Calculated properties

Within r²SCAN+rVV10, Sb₂SSe₂ (No. 156) (3 GPa) is found to have a volume of 25.0 Å³ per atom.